Simulation summary

r²SCAN+rVV10 run on monoclinic TlBeGaBr₄ [#11] finished: volume per atom = 28.4 A^3/atom
r²SCAN+rVV10 run on tetragonal AgGaSnSe₄ [#82] finished: volume per atom = 26.5 A^3/atom